With ωB97M-V/SMD//B3LYP-D4 with no outer waters, we obtain for the aqueous conversion of [InF3(OH)(H2O)2]⁻ (octahedral, singlet) to [InF3(OH)(H2O)]⁻ (trigonal bipyramidal, singlet) (balanced by liquid water) (remark: not checked against measurements) a standard-state Gibbs free energy change (25 °C) of 5.4 kJ mol⁻¹.
With PBE0-D3(BJ)/SMD//B3LYP-D4 with no outer waters, we obtain for the aqueous conversion of [V(OH)2(H2O)4]⁺ (octahedral, triplet) to [V(OH)2(H2O)3]⁺ (trigonal bipyramidal, triplet) (balanced by liquid water) (remark: not checked against measurements) a standard-state Gibbs free energy change (25 °C) of -0.3 kJ mol⁻¹.
Calculations on the aqueous conversion of [In(C2H3O2)(OH)(H2O)4]⁺ (octahedral, singlet, ligand bound by 1 carboxyl O) to [In(C2H3O2)(OH)(H2O)4]⁺ (pentagonal bipyramidal, singlet, ligand bound by 2 carboxyl O) (ligand, in any protonation state: acetate) with r2SCAN-D4/SMD//B3LYP-D4 with no outer waters (remark: not checked against measurements) yield a standard-state Gibbs free energy change (25 °C) of 3.8 kJ mol⁻¹.
Calculations on the aqueous conversion of [Cu(C5H5N)(H2O)4]²⁺ (square pyramidal, doublet, ligand bound by 1 ring N) to [Cu(C5H5N)(H2O)5]²⁺ (octahedral, doublet, ligand bound by 1 ring N) (balanced by liquid water; ligand, in any protonation state: pyridine) with LC-ωPBE-D3(BJ)/SMD//B3LYP-D4 with no outer waters (remark: not checked against measurements) yield a standard-state Gibbs free energy change (25 °C) of 7.8 kJ mol⁻¹.
With ωB97M-V/SMD//B3LYP-D4 with no outer waters, we obtain for the aqueous conversion of [Ni(C5H10NO2S)(H2O)3]⁺ (octahedral, triplet, ligand bound by 1 amine N, 1 carboxyl O and 1 thioether S) to [Ni(C5H10NO2S)(H2O)4]⁺ (octahedral, triplet, ligand bound by 1 amine N and 1 thioether S) (balanced by liquid water; ligand, in any protonation state: L-methioninate) (remark: not checked against measurements) a standard-state Gibbs free energy change (25 °C) of 33.7 kJ mol⁻¹.
Calculations on the aqueous conversion of [BiCl2(H2O)6]⁺ (dodecahedral, singlet) to [BiCl2(H2O)4]⁺ (pentagonal pyramidal, singlet) (balanced by liquid water) with ωB97M-V/SMD//B3LYP-D4 with no outer waters (remark: not checked against measurements) yield a standard-state Gibbs free energy change (25 °C) of -5.1 kJ mol⁻¹.
With LC-ωPBE-D3(BJ)/SMD//B3LYP-D4 with no outer waters, we obtain for the aqueous conversion of [Ru(C2O4)(H2O)4] (octahedral, singlet, ligand bound by 2 carboxyl O) to [Ru(C2O4)(H2O)5] (octahedral, singlet, ligand bound by 1 carboxyl O) (balanced by liquid water; ligand, in any protonation state: oxalate) (remark: not checked against measurements) a standard-state Gibbs free energy change (25 °C) of 37.2 kJ mol⁻¹.
Calculations on the aqueous conversion of [La(C2H4NO2)(H2O)8]²⁺ (tricapped trigonal prismatic, singlet, ligand bound by 1 carboxyl O) to [La(C2H4NO2)(H2O)7]²⁺ (dodecahedral, singlet, ligand bound by 1 carboxyl O) (balanced by liquid water; ligand, in any protonation state: glycinate) with r2SCAN-D4/SMD//B3LYP-D4 with no outer waters (remark: not checked against measurements) yield a standard-state Gibbs free energy change (25 °C) of -5.0 kJ mol⁻¹.
Calculations on the aqueous conversion of [SbF4(H2O)]⁻ (distorted square pyramidal, singlet) to [SbF4]⁻ (seesaw, singlet) (any H2O consumed or released counted as liquid water) with ωB97M-V/SMD//B3LYP-D4 with no outer waters (remark: not checked against measurements) yield a standard-state Gibbs free energy change (25 °C) of -15.9 kJ mol⁻¹.
Calculations on the aqueous conversion of [Cu(C2H8N2)(H2O)]⁺ (distorted trigonal planar, singlet, ligand bound by 2 amine N) to [Cu(C2H8N2)(H2O)2]⁺ (tetrahedral, singlet, ligand bound by 2 amine N) (balanced by liquid water; ligand, in any protonation state: ethylenediamine) with PBE0-D3(BJ)/SMD//B3LYP-D4 with no outer waters (remark: not checked against measurements) yield a standard-state Gibbs free energy change (25 °C) of 10.9 kJ mol⁻¹.
Calculations on the aqueous conversion of [Mn(C2H6O7P2)(H2O)4] (octahedral, sextet, ligand bound by 2 phosphoryl O, protonated at alcohol O and phosphoryl O ×2) to [Mn(C2H6O7P2)(H2O)5] (octahedral, sextet, ligand bound by 1 phosphoryl O, protonated at alcohol O and phosphoryl O ×2) (balanced by liquid water; ligand, in any protonation state: 1-hydroxyethane-1,1-diphosphonate) with ωB97M-V/SMD//B3LYP-D4 with no outer waters (remark: not checked against measurements) yield a standard-state Gibbs free energy change (25 °C) of 22.3 kJ mol⁻¹.
With LC-ωPBE-D3(BJ)/SMD//B3LYP-D4 with no outer waters, we obtain for the aqueous conversion of [Fe(C2H8N2)2(H2O)2]³⁺ (octahedral, doublet, ligand bound by 4 amine N) to [Fe(C2H8N2)(C2H9N2)(OH)(H2O)2]³⁺ (octahedral, sextet, ligand bound by 3 amine N, protonated at amine N) (balanced by liquid water; ligand, in any protonation state: ethylenediamine) (remark: not checked against measurements) a standard-state Gibbs free energy change (25 °C) of 12.6 kJ mol⁻¹.
With PBE0-D3(BJ)/SMD//B3LYP-D4 with no outer waters, we obtain for the aqueous conversion of [Ni(C2H3O3)(H2O)4]⁺ (octahedral, triplet, ligand bound by 1 alcohol OH and 1 carboxyl O, protonated at coordinated alcohol O) to [Ni(C2H3O3)(H2O)5]⁺ (octahedral, triplet, ligand bound by 1 carboxyl O, protonated at alcohol O) (balanced by liquid water; ligand, in any protonation state: glycolate) (remark: not checked against measurements) a standard-state Gibbs free energy change (25 °C) of -0.8 kJ mol⁻¹.
With ωB97M-V/SMD//B3LYP-D4 with no outer waters, we obtain for the aqueous conversion of [TeCl(OH)3(H2O)2] (distorted octahedral, singlet) to [TeCl(OH)3(H2O)] (square pyramidal, singlet) (balanced by liquid water) (remark: not checked against measurements) a standard-state Gibbs free energy change (25 °C) of -9.8 kJ mol⁻¹.
With ωB97M-V/SMD//B3LYP-D4 with 12 explicit outer waters and a learned potential's vibrations, we obtain for the aqueous conversion of [WO(C4H4O5)(OH)2] (octahedral, singlet, ligand bound by 1 alcohol O and 2 carboxyl O, protonated at carboxyl O) to [WO(C4H4O5)(OH)2(H2O)] (octahedral, singlet, ligand bound by 1 alcohol O and 1 carboxyl O, protonated at carboxyl O) (balanced by liquid water; ligand, in any protonation state: L-malate) (remark: not checked against measurements; unsure by about 10 kJ/mol) a standard-state Gibbs free energy change (25 °C) of 20.0 kJ mol⁻¹.
With LC-ωPBE-D3(BJ)/SMD//B3LYP-D4 with no outer waters, we obtain for the aqueous conversion of [Ce(SO4)2(H2O)5] (distorted capped square antiprismatic, singlet, ligand bound by 4 sulfuryl O) to [Ce(SO4)2(H2O)6] (capped square antiprismatic, singlet, ligand bound by 3 sulfuryl O) (balanced by liquid water; ligand, in any protonation state: sulfate) (remark: not checked against measurements) a standard-state Gibbs free energy change (25 °C) of 9.1 kJ mol⁻¹.
With ωB97M-V/SMD//B3LYP-D4 with 12 explicit outer waters and a learned potential's vibrations, we obtain for the aqueous conversion of [In(CH4N2O)(H2O)5]³⁺ (octahedral, singlet, ligand bound by 1 carbonyl O) to [In(CH4N2O)(H2O)6]³⁺ (pentagonal bipyramidal, singlet, ligand bound by 1 carbonyl O) (balanced by liquid water; ligand, in any protonation state: urea) (remark: not checked against measurements; unsure by about 10 kJ/mol) a standard-state Gibbs free energy change (25 °C) of 15.0 kJ mol⁻¹.
With ωB97M-V/SMD//B3LYP-D4 with no outer waters, we obtain for the aqueous conversion of [FeCl(OH)(H2O)4] (octahedral, quintet) to [FeCl(OH)(H2O)3] (trigonal bipyramidal, quintet) (balanced by liquid water) (remark: not checked against measurements) a standard-state Gibbs free energy change (25 °C) of -10.5 kJ mol⁻¹.
With LC-ωPBE-D3(BJ)/SMD//B3LYP-D4 with no outer waters, we obtain for the aqueous conversion of [Y(OH)(H2O)7]²⁺ (dodecahedral, singlet) to [Y(OH)(H2O)6]²⁺ (pentagonal bipyramidal, singlet) (any H2O consumed or released counted as liquid water) (remark: not checked against measurements) a standard-state Gibbs free energy change (25 °C) of -1.1 kJ mol⁻¹.
Calculations on the aqueous conversion of [FeF2(OH)(H2O)]⁻ (distorted tetrahedral, quintet) to [FeF2(OH)]⁻ (trigonal planar, quintet) (any H2O consumed or released counted as liquid water) with PBE0-D3(BJ)/SMD//B3LYP-D4 with no outer waters (remark: not checked against measurements) yield a standard-state Gibbs free energy change (25 °C) of -12.0 kJ mol⁻¹.
Calculations on the aqueous conversion of [Ca(NO3)(H2O)6]⁺ (distorted dodecahedral, singlet, ligand bound by 2 O) to [Ca(NO3)(H2O)5]⁺ (pentagonal bipyramidal, singlet, ligand bound by 2 O) (balanced by liquid water; ligand, in any protonation state: nitrate) with ωB97M-V/SMD//B3LYP-D4 with no outer waters (remark: not checked against measurements) yield a standard-state Gibbs free energy change (25 °C) of -2.7 kJ mol⁻¹.
Calculations on the aqueous conversion of [Ce(C2H3O2)(OH)(H2O)5]⁺ (distorted dodecahedral, doublet, ligand bound by 2 carboxyl O) to [Ce(C2H3O2)(OH)(H2O)4]⁺ (pentagonal bipyramidal, doublet, ligand bound by 2 carboxyl O) (balanced by liquid water; ligand, in any protonation state: acetate) with LC-ωPBE-D3(BJ)/SMD//B3LYP-D4 with no outer waters (remark: not checked against measurements) yield a standard-state Gibbs free energy change (25 °C) of -4.8 kJ mol⁻¹.
Calculations on the aqueous conversion of [In(C6H4O2)2(H2O)2]⁻ (octahedral, singlet, ligand bound by 4 phenolic O) to [In(C6H4O2)2(H2O)]⁻ (square pyramidal, singlet, ligand bound by 4 phenolic O) (balanced by liquid water; ligand, in any protonation state: catecholate) with PBE0-D3(BJ)/SMD//B3LYP-D4 with no outer waters (remark: not checked against measurements) yield a standard-state Gibbs free energy change (25 °C) of 4.0 kJ mol⁻¹.
With r2SCAN-D4/SMD//B3LYP-D4 with no outer waters, we obtain for the aqueous conversion of [Ag(C2H3O2)(H2O)2] (distorted T-shaped, singlet, ligand bound by 1 carboxyl O) to [Ag(C2H3O2)(H2O)] (linear, singlet, ligand bound by 1 carboxyl O) (balanced by liquid water; ligand, in any protonation state: acetate) (remark: not checked against measurements) a standard-state Gibbs free energy change (25 °C) of -6.5 kJ mol⁻¹.